First-principles data

Cu₂ZnPbS₂Se₂ (space group P1, no. 1) by PET-OMat-S (machine-learned potential) -> enthalpy of formation -0.35 eV atom⁻¹
NaBaZnBi (space group F-43m) by DFT-HSE06 -> enthalpy of formation -0.50 eV atom⁻¹
C9H7Sb3 (space group P-1) by DFT-r2SCAN (remark: doubtful: it includes the strain energy of another functional's geometry) -> enthalpy of formation 0.35 eV atom⁻¹
Ta₃WTi₂C₆ (space group P3̄m1, no. 164) by r2SCAN+SOC -> enthalpy of formation -0.71 eV atom⁻¹
Sn5Se6 (space group C2/m) by BLYP (remark: doubtful: it includes the strain energy of another functional's geometry) -> enthalpy of formation -0.34 eV atom⁻¹
Tm₂PdPtBi₂ (space group P4̄m2, no. 115) by DFT-PBEsol -> enthalpy of formation -0.84 eV atom⁻¹
Ca₂IrO₄ (space group I4/mmm, no. 139) by LAK -> enthalpy of formation -2.17 eV atom⁻¹
TiGeSi₂O₈ (space group Pm, no. 6) by DFT-r2SCAN -> enthalpy of formation -2.72 eV atom⁻¹
Zr3Ir2PdAl3 (space group P-62m) by DFT-PBEsol -> enthalpy of formation -0.90 eV atom⁻¹
MoPd (space group Pm3̄m, no. 221) by PET-OMAD-S (machine-learned potential) -> enthalpy of formation 0.44 eV atom⁻¹
Pb₄SSeTe₂ (space group C2, no. 5) by DFT-HSE06 -> enthalpy of formation -0.49 eV atom⁻¹
YC₁₂ (space group Fm3̄m, no. 225) by DFT-r2SCAN -> enthalpy of formation 1.98 eV atom⁻¹
Ni3Pt2Ag (space group Cm) by DFT-PBEsol -> enthalpy of formation 0.09 eV atom⁻¹
YCoZn₄ (space group F4̄3m, no. 216) by RPA@r2SCAN -> enthalpy of formation -0.19 eV atom⁻¹
W₂NbSe₄Te₂ (space group P3m1, no. 156) by DFT-HSE06 (remark: doubtful: it includes the strain energy of another functional's geometry) -> enthalpy of formation -0.53 eV atom⁻¹
Sc₄Ir₂Tl (space group R3̄m, no. 166) by DFT-HSE06 (remark: doubtful: it includes the strain energy of another functional's geometry) -> enthalpy of formation -0.81 eV atom⁻¹
BaAl2PbO6 (space group R-3) by DFT-PBEsol -> enthalpy of formation -2.41 eV atom⁻¹
HfTaV₂O₆ (space group R3, no. 146) by DFT-PBEsol (remark: not the ground state; doubtful: it relaxed to a cell whose proportions differ from the given one's by over 8%) -> enthalpy of formation -2.57 eV atom⁻¹
MoSn₂Se₃Te₃ (space group P3m1, no. 156) by r2SCAN+rVV10 -> enthalpy of formation -0.23 eV atom⁻¹
CdGeTe (space group P3m1) by DFT (LDA) -> enthalpy of formation 0.04 eV atom⁻¹
LiSmSe₂ (space group R3̄m, no. 166) by DFT-r2SCAN -> enthalpy of formation -1.80 eV atom⁻¹
ZnYGaSe₂Te₂ (space group C2, no. 5) by DFT (LDA) (remark: doubtful: it includes the strain energy of another functional's geometry) -> enthalpy of formation -0.76 eV atom⁻¹
BaZrP₂ (space group R3̄m, no. 166) by SCAN+rVV10 -> enthalpy of formation -1.35 eV atom⁻¹
Tl4CdHgSi2Te8 (space group P-42m) by DFT-PBEsol -> enthalpy of formation -0.21 eV atom⁻¹